First-principles data

Al<sub>3</sub>Th<sub>2</sub>Ti(11-20) slab [No. 166]; r2SCAN; work function Φ 3.93 eV
Pt<sub>3</sub>V(111) slab [No. 221]; r2SCAN; work function Φ 5.15 eV